tetradymite-type Sb2SeTe2 (+2.25% shear, axes [1-100] and [0001]) was studied in optPBE-vdW, where its lowest Γ-point phonon frequency excluding acoustic modes (imaginary reported as negative) equals 41.25 cm⁻¹.

Within SevenNet-l3i5 (machine-learned potential), Rb2MnI5Br (I4mm) is found to have a lowest Γ-point phonon frequency excluding acoustic modes (imaginary reported as negative) of 13.99 cm⁻¹.

Zr2SnN (R3m) was studied in DFT (PBEsol), where its lowest Γ-point phonon frequency excluding acoustic modes (imaginary reported as negative) equals 88.13 cm⁻¹, its phonon resistivity ρph perpendicular to c at room temperature equals 12.67 μΩ-cm, its 300 K lattice-scattering resistivity along c equals 40.29 μΩ-cm, its electron-phonon coupling constant λ equals 0.397 and its average distance an electron travels between collisions at room temperature equals 8.080 nm.

Ru2Al3 (I4/mmm) was studied in HSE06 hybrid DFT, where its lowest Γ-point phonon frequency excluding acoustic modes (imaginary reported as negative) equals 151.5 cm⁻¹.

Within r2SCAN meta-GGA, LuInB2O6 (R-3) is found to have a lowest Γ-point phonon frequency excluding acoustic modes (imaginary reported as negative) of 129.6 cm⁻¹, a mean phonon thermal conductivity κph at a temperature of 300 K of 10.81 W/m·K, a 300 K lattice thermal conductivity (LTC) transverse to the c axis of 11.09 W/m·K, a κL along the c axis at room temperature of 10.24 W/m·K and a κl,avg (300 K, no isotope scattering) of 10.93 W/m·K.

Within GFN1-xTB (tight binding), r-BN (R3m) (at a pressure of 3 GPa) is found to have a lowest Γ-point phonon frequency excluding acoustic modes (imaginary reported as negative) of 618.7 cm⁻¹.

arsenopyrite-type IrN2 (uniaxial [010] strain of +2.4%, laterally clamped) was studied in DFT (PBEsol), where its lowest Γ-point phonon frequency excluding acoustic modes (imaginary reported as negative) equals 171.9 cm⁻¹.

Ba2CoAgC (P4/mmm) was studied in vdW-DF2, where its lowest Γ-point phonon frequency excluding acoustic modes (imaginary reported as negative) equals 40.23 cm⁻¹.